{"formula": "amorphous 2:1:1 indium-gallium-zinc oxide", "case": "Zn atom (bonded to 5 O; to 4 O without the defect; 3.57 Å from the defect) at an O vacancy (charge 0; the missing O was bonded to 3 In and 1 Zn; nearest metals In at 1.8 Å, Zn at 2.1 Å, In at 2.3 Å, In at 2.3 Å and Ga at 3.3 Å)", "xc": "HSE06 on r2SCAN geometries", "remark": "such values missed their lab check; a learned potential made the glass", "quadrupole coupling C_Q of ⁶⁷Zn [MHz]": -30.1}
{"formula": "amorphous In-Ga-Zn oxide (In:Ga:Zn = 1:3:6)", "case": "Zn atom (bonded to 4 O; 2.77 Å from the defect) at interstitial H (charge +1; as a hydroxyl; nearest metals Zn at 2.3 Å, Zn at 2.4 Å, Zn at 2.8 Å, Zn at 2.9 Å and In at 2.9 Å)", "xc": "HSE06 on r2SCAN geometries", "remark": "such values missed their lab check; a learned potential made the glass", "quadrupole coupling C_Q of ⁶⁷Zn [MHz]": 20.0}
{"formula": "amorphous 2:1:3 indium-gallium-zinc oxide", "case": "Zn atom (bonded to 4 O; 3.89 Å from the defect) at an O vacancy (charge 0; the missing O was bonded to 1 In, 1 Ga and 2 Zn; nearest metals Zn at 1.6 Å, Zn at 1.6 Å, In at 2.0 Å, Ga at 2.3 Å and Zn at 3.3 Å)", "xc": "LAK on r2SCAN geometries", "remark": "such values missed their lab check; a learned potential made the glass", "quadrupole coupling C_Q of ⁶⁷Zn [MHz]": 16.5}
{"formula": "amorphous In-Zn mixed oxide with a molar In-to-Zn ratio of 1:5", "case": "Zn atom (bonded to 3 O; to 4 O without the defect; 3.49 Å from the defect) at interstitial H (charge -1; as a hydroxyl; nearest metals Zn at 2.2 Å, Zn at 2.3 Å, Zn at 2.4 Å, Zn at 2.4 Å and Zn at 2.5 Å)", "xc": "DFT (r2SCAN)", "remark": "such values missed their lab check; a learned potential made the glass; metals trap two of the electrons, and in HSE06 such forms are almost never as stable as charge +1; includes a lasting rearrangement of the glass", "quadrupole coupling C_Q of ⁶⁷Zn [MHz]": 47.9, "field-gradient asymmetry η": 0.34}
{"formula": "amorphous Ga-Zn mixed oxide with a molar Ga-to-Zn ratio of 1:5", "case": "Zn atom (bonded to 4 O; 2.45 Å from the defect) at interstitial H (charge +1; as a hydroxyl; nearest metals Zn at 2.4 Å, Zn at 2.5 Å, Zn at 2.6 Å, Zn at 2.8 Å and Zn at 2.8 Å)", "xc": "LAK on r2SCAN geometries", "remark": "such values missed their lab check; a learned potential made the glass", "quadrupole coupling C_Q of ⁶⁷Zn [MHz]": 17.5}
{"formula": "amorphous Ga-Zn mixed oxide with a molar Ga-to-Zn ratio of 1:1", "case": "Zn atom (bonded to 5 O; to 6 O without the defect; 3.69 Å from the defect) at an O vacancy holding two H (charge +2; as one H on metal and a hydroxyl; the missing O was bonded to 2 Ga and 1 Zn; nearest metals Ga at 1.7 Å, Ga at 1.9 Å, Zn at 2.3 Å, Zn at 2.7 Å and Ga at 3.4 Å)", "xc": "LAK on r2SCAN geometries", "remark": "such values missed their lab check; a learned potential made the glass", "quadrupole coupling C_Q of ⁶⁷Zn [MHz]": 17.6}
{"formula": "amorphous 1:1:2 indium-gallium-zinc oxide", "case": "Zn atom (bonded to 4 O; 3.96 Å from the defect) at an O vacancy (charge 0; the missing O was bonded to 1 Ga and 3 Zn; nearest metals Ga at 1.4 Å, Zn at 1.7 Å, Zn at 1.7 Å, Zn at 2.3 Å and Zn at 3.3 Å)", "xc": "DFT (r2SCAN)", "remark": "such values missed their lab check; a learned potential made the glass", "quadrupole coupling C_Q of ⁶⁷Zn [MHz]": -21.2, "field-gradient asymmetry η": 0.58}
{"formula": "amorphous Ga-Zn mixed oxide with a molar Ga-to-Zn ratio of 1:2", "case": "Zn atom (bonded to 3 O at 1.88 to 1.95 Å), pristine, quenched model 4", "xc": "r2SCAN with semicore states", "remark": "such values missed their lab check; a learned potential made the glass", "quadrupole coupling C_Q of ⁶⁷Zn [MHz]": 54.1}
{"formula": "amorphous 4:2:3 indium-gallium-zinc oxide", "case": "Zn atom (bonded to 3 O and 1 H; to 4 O without the defect; 1.84 Å from the defect) at an O vacancy holding two H (charge 0; as two H on metals; the missing O was bonded to 1 In, 1 Ga and 2 Zn; nearest metals Ga at 1.6 Å, Zn at 1.9 Å, In at 2.5 Å, Zn at 2.7 Å and Zn at 3.4 Å)", "xc": "HSE06 on r2SCAN geometries", "remark": "such values missed their lab check; a learned potential made the glass", "quadrupole coupling C_Q of ⁶⁷Zn [MHz]": -24.5}
{"formula": "amorphous Ga-Zn mixed oxide with a molar Ga-to-Zn ratio of 2:1", "case": "Zn atom (with a share of the trapped electrons; neighbours O at 1.89, 1.98 and 2.48 Å; nearest metal Ga at 2.30 Å; 4.29 Å from the defect) at an O vacancy holding one H (charge -1; as H on metal; the missing O was bonded to 3 Ga; nearest metals Ga at 1.5 Å, Ga at 2.0 Å, Zn at 2.7 Å, Ga at 2.8 Å and Zn at 3.4 Å)", "xc": "HSE06 on r2SCAN geometries", "remark": "such values missed their lab check; a learned potential made the glass; metals trap two of the electrons; the sign means little, as η is near 1", "quadrupole coupling C_Q of ⁶⁷Zn [MHz]": -44.4, "field-gradient asymmetry η": 0.94}
{"formula": "amorphous 1:1:4 indium-gallium-zinc oxide", "case": "Zn atom (bonded to 4 O at 1.92 to 2.05 Å) (the higher in coupling of 2 such), pristine, quenched model 5", "xc": "LAK on r2SCAN geometries", "remark": "such values missed their lab check; a learned potential made the glass", "quadrupole coupling C_Q of ⁶⁷Zn [MHz]": 13.9}
{"formula": "amorphous 5:1:3 indium-gallium-zinc oxide", "case": "Zn atom (bonded to 4 O; 3.83 Å from the defect) at an O vacancy with one H 3.8 Å away (charge -1; as H on metal; the missing O was bonded to 1 Ga and 2 Zn; the metals nearest to the vacant site are In at 1.6 Å, In at 1.8 Å, Zn at 1.9 Å, Zn at 3.5 Å and In at 3.6 Å)", "xc": "HSE06 on r2SCAN geometries", "remark": "such values missed their lab check; a learned potential made the glass; it may ionize in a larger cell; metals trap two of the electrons, and in HSE06 such forms are almost never as stable as charge +1; the sign means little, as η is near 1", "quadrupole coupling C_Q of ⁶⁷Zn [MHz]": 18.2}
{"formula": "amorphous 3:2:1 indium-gallium-zinc oxide", "case": "Zn atom (bonded to 5 O; to 4 O without the defect; 2.65 Å from the defect) at an O vacancy holding two H (charge 0; as two H on metals; the missing O was bonded to 2 In, 1 Ga and 1 Zn; nearest metals Zn at 1.7 Å, Ga at 2.0 Å, In at 2.8 Å, In at 2.8 Å and In at 3.2 Å)", "xc": "DFT (r2SCAN)", "remark": "such values missed their lab check; a learned potential made the glass; includes a lasting rearrangement of the glass", "quadrupole coupling C_Q of ⁶⁷Zn [MHz]": 36.7, "field-gradient asymmetry η": 0.47}
{"formula": "amorphous In-Zn mixed oxide with a molar In-to-Zn ratio of 1:2", "case": "Zn atom (bonded to 4 O at 1.94 to 2.02 Å), pristine, quenched model 6", "xc": "LAK on r2SCAN geometries", "remark": "such values missed their lab check; a learned potential made the glass; the sign means little, as η is near 1", "quadrupole coupling C_Q of ⁶⁷Zn [MHz]": 21.7}
{"formula": "amorphous In-Zn oxide (In:Zn = 1:3)", "case": "Zn atom (bonded to 4 O; 2.95 Å from the defect) at an O vacancy holding one H (charge +1; as H on metal; the missing O was bonded to 4 Zn; nearest metals Zn at 1.9 Å, Zn at 2.0 Å, Zn at 2.0 Å, Zn at 3.0 Å and Zn at 3.5 Å)", "xc": "DFT (r2SCAN)", "remark": "such values missed their lab check; a learned potential made the glass", "quadrupole coupling C_Q of ⁶⁷Zn [MHz]": 30.9, "field-gradient asymmetry η": 0.34}
{"formula": "amorphous 1:2:1 indium-gallium-zinc oxide", "case": "Zn atom (bonded to 4 O; 3.92 Å from the defect) at an O vacancy (charge +2; the missing O was bonded to 1 In, 1 Ga and 1 Zn; nearest metals Zn at 2.5 Å, In at 2.8 Å, Ga at 2.9 Å, Ga at 3.2 Å and Zn at 3.3 Å)", "xc": "LAK on r2SCAN geometries", "remark": "such values missed their lab check; a learned potential made the glass; the sign means little, as η is near 1", "quadrupole coupling C_Q of ⁶⁷Zn [MHz]": -19.0}
{"formula": "amorphous In-Zn mixed oxide with a molar In-to-Zn ratio of 1:1", "case": "Zn atom (bonded to 4 O; 3.64 Å from the defect) at an O vacancy holding one H (charge -1; as H on metal; the missing O was bonded to 1 In and 2 Zn; nearest metals Zn at 1.7 Å, Zn at 1.9 Å, In at 2.1 Å, Zn at 3.3 Å and Zn at 3.5 Å)", "xc": "LAK on r2SCAN geometries", "remark": "such values missed their lab check; a learned potential made the glass; it may ionize in a larger cell; metals trap two of the electrons, and in HSE06 such forms are almost never as stable as charge +1; the sign means little, as η is near 1", "quadrupole coupling C_Q of ⁶⁷Zn [MHz]": -20.5}
{"formula": "amorphous In-Zn mixed oxide with a molar In-to-Zn ratio of 5:1", "case": "Zn atom (bonded to 4 O; 3.70 Å from the defect) at an O vacancy holding one H (charge +1; as H on metal; the missing O was bonded to 4 In; nearest metals In at 2.0 Å, In at 2.4 Å, In at 2.4 Å, In at 2.9 Å and In at 3.4 Å)", "xc": "LAK on r2SCAN geometries", "remark": "such values missed their lab check; a learned potential made the glass", "quadrupole coupling C_Q of ⁶⁷Zn [MHz]": 26.1}
{"formula": "amorphous In-Zn oxide (In:Zn = 2:1)", "case": "Zn atom (neighbours O at 1.94, 1.97, 1.98 and 2.05 Å; nearest metal Zn at 2.49 Å; 3.64 Å from the defect) at interstitial H (charge +1; as a hydroxyl; nearest metals In at 2.6 Å, In at 2.7 Å, In at 2.7 Å, Zn at 2.8 Å and In at 2.9 Å)", "xc": "LAK on r2SCAN geometries", "remark": "such values missed their lab check; a learned potential made the glass; includes a lasting rearrangement of the glass", "quadrupole coupling C_Q of ⁶⁷Zn [MHz]": 27.3, "field-gradient asymmetry η": 0.45}
{"formula": "a-InGaZnO4", "case": "Zn atom (bonded to 4 O; to 5 O without the defect; 3.74 Å from the defect) at an O vacancy with one H 4.2 Å away (charge -1; as H on metal; the missing O was bonded to 2 In, 1 Ga and 1 Zn; the metals nearest to the vacant site are In at 1.6 Å, In at 2.0 Å, Zn at 2.2 Å, Ga at 3.3 Å and Ga at 3.4 Å)", "xc": "LAK on r2SCAN geometries", "remark": "such values missed their lab check; a learned potential made the glass; metals trap two of the electrons, and in HSE06 such forms are almost never as stable as charge +1; the sign means little, as η is near 1", "quadrupole coupling C_Q of ⁶⁷Zn [MHz]": 18.4}
{"formula": "amorphous 1:4:1 indium-gallium-zinc oxide", "case": "Zn atom (bonded to 4 O; 3.89 Å from the defect) at an O vacancy with one H 3.1 Å away (charge -1; as H on metal; the missing O was bonded to 3 Ga; the metals nearest to the vacant site are Ga at 1.6 Å, Ga at 2.3 Å, Ga at 2.6 Å, Ga at 3.0 Å and Zn at 3.2 Å)", "xc": "DFT (r2SCAN)", "remark": "such values missed their lab check; a learned potential made the glass; it may ionize in a larger cell; metals trap two of the electrons, and in HSE06 such forms are almost never as stable as charge +1; includes a lasting rearrangement of the glass", "quadrupole coupling C_Q of ⁶⁷Zn [MHz]": 23.4, "field-gradient asymmetry η": 0.42}
{"formula": "amorphous 1:3:2 indium-gallium-zinc oxide", "case": "Zn atom (bonded to 4 O at 1.93 to 2.01 Å), pristine, quenched model 6", "xc": "LAK on r2SCAN geometries", "remark": "such values missed their lab check; a learned potential made the glass", "quadrupole coupling C_Q of ⁶⁷Zn [MHz]": 13.4}
{"formula": "amorphous Ga-Zn oxide (Ga:Zn = 5:1)", "case": "Zn atom (bonded to 4 O at 1.92 to 2.30 Å), defect-free, quenched sample 5", "xc": "r2SCAN with semicore states", "remark": "such values missed their lab check; a learned potential made the glass; the sign means little, as η is near 1", "quadrupole coupling C_Q of ⁶⁷Zn [MHz]": -26.9}
{"formula": "amorphous 3:1:2 indium-gallium-zinc oxide", "case": "Zn atom (with a share of the trapped electrons; neighbours O at 1.99, 2.03 and 2.07 Å; nearest metal Ga at 2.49 Å; 1.48 Å from the defect) at an O vacancy with one H 3.6 Å away (charge -1; as H on metal; the missing O was bonded to 3 In and 1 Ga; the metals nearest to the vacant site are Zn at 1.5 Å, Ga at 1.6 Å, In at 2.5 Å, Zn at 2.8 Å and Zn at 3.5 Å)", "xc": "HSE06 on r2SCAN geometries", "remark": "such values missed their lab check; a learned potential made the glass; it may ionize in a larger cell; metals trap two of the electrons, and in HSE06 such forms are almost never as stable as charge +1", "quadrupole coupling C_Q of ⁶⁷Zn [MHz]": -13.7, "field-gradient asymmetry η": 0.34}